DFT results

ordered Zr₀.₅Hf₀.₅Ge₀.₅Si₀.₅O₄ (Pmmm) by PW91 → CBM effective mass 0.32 m_e